First-principles data

4H-SiC (P63mc), B on C's site next to vanadium (V, which isn't a vacancy) on Si's site, 4H polytype, charge -1, spin 1/2, on the quasi-cubic site of C and the quasi-cubic site of Si, about Cs symmetry, nucleus: V with 3 C at 1.97 to 1.98 Å and 1 B at 2.00 Å, part of the defect and with the most spin / hybrid DFT (HSE06) (remark: a mean over unlike nuclei or directions; sensitive to the k-mesh) / Voronoi spin population of the atom: 1.013 electrons / s contribution to the site's PAW-sphere spin magnetisation: 0.009 electrons / p contribution to the site's PAW-sphere spin magnetisation: -0.001 electrons / d contribution to the site's PAW-sphere spin magnetisation: 0.986 electrons
monoclinic HfO2 (P21/c), Os_Hf defect, charge +3, spin 1/2, about C1 symmetry, nucleus: Hf with 7 O at 2.03 to 2.27 Å, 3.46 Å from the atom with the most spin / hybrid DFT (HSE06) / Voronoi spin population of the atom: 0.005 electrons / p contribution to the site's PAW-sphere spin magnetisation: 0.001 electrons / d contribution to the site's PAW-sphere spin magnetisation: 0.003 electrons
hexagonal La2O3 (P-3m1), Y on La's site next to Y on La's site, charge +1, spin 1/2, about Cs symmetry, nucleus: Y with 7 O at 2.22 to 2.89 Å, part of the defect, 2.56 Å from the atom with the most spin, mean of 2 alike / r2SCAN on HSE06 geometries / Voronoi spin population of the atom: -0.010 electrons
diamond cubic Si (Fd-3m), nearest-neighbor C_Si–Te_Si pair, charge +1, spin 1/2, about C3v symmetry, nucleus: Si with 4 Si at 2.36 Å, 9.24 Å from the atom with the most spin, mean of 3 alike / r2SCAN on HSE06 geometries (remark: sensitive to the k-mesh) / Voronoi spin population of the atom: 0.003 electrons
zinc-blende GaP (F-43m), Pt on Ga's site, charge +1, spin 1, about Cs symmetry, nucleus: P with 4 Ga at 2.35 to 2.36 Å, 5.96 Å from the atom with the most spin, mean of 2 alike / DD-PBE0 on HSE06 geometries (remark: the ground state is unsure) / Voronoi spin population of the atom: 0.037 electrons
ordered Hf0.5Zr0.5O2 (Pc), nearest-neighbor La_Zr–W_Hf pair, polar orthorhombic phase, Hf and Zr in alternate (001) planes, charge -1, spin 1, about C1 symmetry, nucleus: Hf with 7 O at 2.05 to 2.24 Å, 3.5 Å from the atom with the most spin / hybrid DFT (HSE06) / Voronoi spin population of the atom: 0.003 electrons / d contribution to the site's PAW-sphere spin magnetisation: 0.002 electrons
monoclinic ZrO2 (P21/c), nearest-neighbor Al_Zr–Ta_Zr pair, charge -1, spin 1/2, about C1 symmetry, nucleus: Ta with 7 O at 2.02 to 2.23 Å, part of the defect and with the most spin / PBEsol on HSE06 geometries / Voronoi spin population of the atom: 0.443 electrons
bixbyite In2O3 (Ia-3), Co on In's site, charge -1, spin 3/2, on the In site with 6 O at a mean 2.19 Å, about C2 symmetry, nucleus: Co with 6 O at 2.09 to 2.24 Å, part of the defect and with the most spin / DD-PBE0 on HSE06 geometries / Voronoi spin population of the atom: 2.765 electrons
wurtzite AlN (P63mc), Os_Al defect, charge 0, spin 1/2, about Cs symmetry, nucleus: Os with 4 N at 2.00 to 2.14 Å, part of the defect and with the most spin / PBEsol on HSE06 geometries / Voronoi spin population of the atom: 0.573 electrons
cassiterite (SnO2), Cr_Sn defect, charge -1, spin 3/2, about D2h symmetry, nucleus: Cr with 6 O at 2.02 to 2.03 Å, part of the defect and with the most spin / hybrid DFT (HSE06) / Voronoi spin population of the atom: 2.877 electrons / s contribution to the site's PAW-sphere spin magnetisation: 0.024 electrons / p contribution to the site's PAW-sphere spin magnetisation: 0.025 electrons / d contribution to the site's PAW-sphere spin magnetisation: 2.839 electrons